Simulation summary

MACE-MPA-0 (machine-learned potential) run on TaRh3Co3Al in Amm2, applied [001]–[010] shear of +1.5% finished: energy relative to the unstrained cell = 0.757 meV/atom, shear stress = 1.210 GPa